Simulation summary

wurtzite ZnO, Ir_Zn center, charge +2, spin 1/2, about Cs symmetry, nucleus: Zn with 4 O at 1.94 to 2.01 Å, 3.5 Å from the atom with the most spin, mean of 2 alike; DD-PBE0 on HSE06 geometries (remark: sensitive to the k-mesh; the isotropic part lacks core polarization); ⁶⁷Zn Fermi contact parameter a 10.7 MHz; ⁶⁷Zn anisotropic hyperfine constant b (A∥ = a + 2b) 1.64 MHz
α-Al2O3 (space group R-3c), Zn on Al's site next to Zn on Al's site, charge -1, spin 1/2, about C1 symmetry, nucleus: Zn with 6 O at 1.92 to 2.16 Å, part of the defect, 2.08 Å from the atom with the most spin; DD-PBE0 on HSE06 geometries (remark: HSE06, which gave the structure, may spread the hole too far; the isotropic part lacks core polarization); ⁶⁷Zn Fermi contact parameter a -45.8 MHz; ⁶⁷Zn anisotropic hyperfine constant b (A∥ = a + 2b) 9.92 MHz